Simulation summary

ScNbSn₄ intermetallic (I422) ((110)-plane biaxial strain: -0.75%) was studied in PBEsol, where its strain normal to the (110) plane equals 0.491 %.

NbP (niobium phosphide) (I4₁md) ((110)-plane biaxial strain: -2%) was studied in PBEsol, where its strain normal to the (110) plane equals 0.894 %.

Within PBEsol, HfZrN₂ (hafnium zirconium nitride) (P4/nmm) ((110)-plane biaxial strain: -3.6%) is found to have a strain normal to the (110) plane of 1.496 %.

Within PBE, rutile TiO2 (P42/mnm) (-1.2% biaxial strain in the (110) plane) is found to have a strain normal to the (110) plane of 0.428 %.

V₃Mn₃Ga₂N₂ (vanadium manganese gallium nitride) (P4̄m2) ((110)-plane biaxial strain: -1%) was studied in PBE, where its strain normal to the (110) plane equals 0.904 %.

Within PBE, BaSrTi2O6 (P4/mmm) (-3% biaxial strain in the (110) plane) is found to have a strain normal to the (110) plane of 1.830 %.

Within PBEsol, RuNiAl2 (P4/mmm) (-1% biaxial strain in the (110) plane) is found to have a strain normal to the (110) plane of 0.621 %.

beta-SrSi₂ (I4₁/amd) ((110)-plane biaxial strain: +3%) was studied in PBE, where its strain normal to the (110) plane equals -1.288 %.

Within PBE, AlCu intermetallic (P4/mmm) ((110)-plane biaxial strain: -2%) is found to have a strain normal to the (110) plane of 1.097 %.

TaMoN (P4/nmm) (-0.75% biaxial strain in the (110) plane) was studied in r2SCAN, where its strain normal to the (110) plane equals 0.409 %.

Within PBEsol, Mo₅RuAl₂ intermetallic (P4̄m2) ((110)-plane biaxial strain: -1.6%) is found to have a strain normal to the (110) plane of 1.322 %.

MnCoAl₂ intermetallic (P4/mmm) ((110)-plane biaxial strain: -2.4%) was studied in PBEsol, where its strain normal to the (110) plane equals 2.422 %.

Within PBE, ScMn5Sn2C2 (I4/mmm) (-1.5% biaxial strain in the (110) plane) is found to have a strain normal to the (110) plane of 1.831 %.

Within PBE, HfO₂ (hafnium oxide) (P4₂/nmc) ((110)-plane biaxial strain: +3%) is found to have a strain normal to the (110) plane of -1.190 %.

ZrNbN₂ (zirconium niobium nitride) (P4/mmm) ((110)-plane biaxial strain: -3.6%) was studied in PBE, where its strain normal to the (110) plane equals 1.613 %.

Within PBE, Ba₂ZrTiO₆ (barium zirconium titanium oxide) (P4/mmm) ((110)-plane biaxial strain: -0.5%) is found to have a strain normal to the (110) plane of 0.319 %.